G0W0@r2SCAN (with r2SCAN's spin-orbit coupling added) run on Tl2MgSiTe4 [I-42m] finished: theoretical min. direct gap (G0W0, incl. SOC) = 1.31 eV, theoretical E_g,dir − E_g (G0W0+SOC) = 0.00 eV
G0W0@r2SCAN (with r2SCAN's spin-orbit coupling added) run on rhombohedral La3SnO6 [R-3, #148] finished: theoretical min. direct gap (G0W0, incl. SOC) = 4.14 eV, theoretical E_g,dir − E_g (G0W0+SOC) = 0.14 eV